Simulation summary

Task: estimate the HSE06 on r2SCAN+rVV10 geometries result for non-polar orthorhombic (Pbcn) Hf0.5Zr0.5O2 with Ga on 12.5% of the cation sites and Ta on 12.5% of the cation sites (stress-free, one quasi-random Hf12Zr12Ga4Ta4O64 cell) (remark: not checked against measurements).
Answer: E − E_Pca2_1 -36.0 meV per formula unit

Q: What does DFT-r2SCAN give for tetragonal ZrO2 (P42/nmc) whose cation sites are 3.12% Al and 3.12% Y and whose O sites are 1.56% vacant for charge compensation (σ = 0, single SQS configuration, Zr30AlYO63) (remark: the same calculation in r2SCAN+rVV10 missed its lab check)?
A: The E − E_Pca2_1 is -1.4 meV per formula unit.

Task: estimate the DFT (LDA) result for tetragonal (P42/nmc) ZrO2 doped with 3.12 at.% Ti (cation basis) (σ = 0, single SQS configuration, Zr31TiO64) (remark: the same calculation in r2SCAN+rVV10 missed its lab check).
Answer: E − E_Pca2_1 6.9 meV per formula unit

Q: What does DFT (LDA) give for t-HfO2 (space group P42/nmc) with 25% Zr placed in adjacent cation planes in turn, the planes perpendicular to b of the polar phase (unstrained Hf24Zr8O64 supercell) (remark: the same calculation in r2SCAN+rVV10 missed its lab check)?
A: The E − E_Pca2_1 is 53.7 meV per formula unit.

Q: What does DFT-PBEsol give for monoclinic (P21/c) ZrO2 with Gd on 18.8% of the cation sites and compensating vacancies on 4.69% of the O sites (stress-free, one quasi-random Zr26Gd6O61 cell) (remark: not checked against measurements; the polar phase is strongly distorted; a more distorted form of the stress-free polar phase is lower)?
A: The E − E_Pca2_1 is -19.7 meV per formula unit.

Task: estimate the DFT-PBEsol result for HfO2 in the orthorhombic Pbcn structure with 3.12% Si substitution on the cation sublattice (σ = 0, single SQS configuration, Hf31SiO64) (remark: not checked against measurements).
Answer: E − E_Pca2_1 42.7 meV per formula unit